With ωB97M-V/SMD//B3LYP-D4, we obtain for the aqueous cleavage of the Si-N bond of SiCl(OH)2-NHSiH3 (a cluster model of nitride with leftover Cl) by HO2⁻ (keeping its O-O bond) (3 further explicit waters, etchant at 1 mol/L, associative path) (remark: this method missed its lab check) a Gibbs energy ΔG at 25 °C of the third intermediate (an adduct) referenced to infinitely separated reactants of 7.1 kJ/mol, a ΔG(isolated reactants → Si–N cleavage TS4) at 25 °C of 10.1 kJ/mol and a Gibbs free energy of the product complex relative to the separated reactants at 25 °C of -31.2 kJ/mol.
Calculations on Si-N bond breaking by OH⁻(aq) in SiCN modeled as a SiF<sub>3</sub>-N(CH<sub>3</sub>)<sub>2</sub> cluster (3 further explicit waters, etchant at 1 mol/L, associative path) with LC-ωPBE-D3(BJ)/SMD//B3LYP-D4 (remark: this method missed its lab check) yield a Gibbs energy ΔG at 25 °C of the third intermediate (an adduct) referenced to infinitely separated reactants of -75.3 kJ/mol and a Gibbs free energy of the product complex relative to the separated reactants at 25 °C of -112.8 kJ/mol.